First-principles data

At the PBEsol on HSE06 bands+SOC level, YGaN2 (P-4m2) (-0.75% biaxial strain in the (110) plane) (remark: doubtful) shows an electron mobility at 300 K (mean over directions) of 500.1 cm²/(V s), an electron mobility at 300 K (in the strained plane, on average) of 504.8 cm²/(V s) and an electron mobility at 300 K (normal to the strained plane) of 490.6 cm²/(V s).
In experiments on unstrained NaF (NaCl structure, Fm-3m), the band gap is 11.6 eV. According to PBE+D3, rock-salt NaF ([111] axis strained uniaxially by +2%) has a theoretical smallest direct gap of 6.356 eV.
Measurements on unstrained CdSe (zinc blende, F-43m) find a density of 5.66 g/cm³. At the PBEsol level, zinc-blende CdSe (ε$_{biax}$ = +1.6% in the (001) plane) shows a density of 5.584 g/cm³, a mean distance to the nearest neighbour of 2.645 Å, a shortest distance from Se to its first shell of neighbours of 2.645 Å, a longest distance from Se to its first shell of neighbours of 2.645 Å and a strain normal to the (001) plane of -2.365 %.
At the MACE-MPA-0 (machine-learned potential) level, In$_{2}$AlAs$_{2}$Sb (No. 119) shows a shear modulus (Hill average) of 22.61 GPa, a Young's modulus (Hill average) of 59.43 GPa, an elastic constant C11 of 87.14 GPa, an elastic constant C12 of 25.95 GPa, an elastic constant C13 of 45.15 GPa and an elastic constant C33 of 72.86 GPa.
At the PBEsol level, KO$_{3}$Br (No. 160) (ε$_{biax}$ = +2.4% in the (0001) plane) shows a hole mass (harmonic mean over directions) of 2.492 m_e, an energy relative to the unstrained cell of 2.432 meV/atom and a mean in-plane stress, positive in tension of 1.020 GPa.
According to PBE, Al$_{3}$In (No. 221) has a volume of 19.3 Å³/atom.
At the LDA level, rock-salt CaTe (Fm-3m) shows a Poisson's ratio (Hill average) of 0.243, a longitudinal speed of sound in a polycrystal of 4.192 km/s, a transverse speed of sound in a polycrystal of 2.442 km/s and an elastic Debye temperature of 259.3 K.
According to MACE-MPA-0 (machine-learned potential), MoRhAl$_{2}$ (No. 123) has a volume of 14.0 Å³/atom.
When AlP (F-43m) is measured, the band gap is 2.45 eV (zincblende, 298 K, indirect). At the LDA level, zinc-blende AlP (No. 216) shows a theoretical band gap of 1.42 eV.
According to PBE, ZnSiN$_{2}$ (No. 156) (ε$_{biax}$ = +2% in the (10$\bar{1}$0) plane) has a volume of 11.1 Å³/atom.
According to WC, SrAg5 (P6/mmm) has a theoretical band gap of 0.00 eV.
At the PET-OMat-S (machine-learned potential) level, InAl2N2As (I-4m2) shows a bulk modulus of 110 GPa.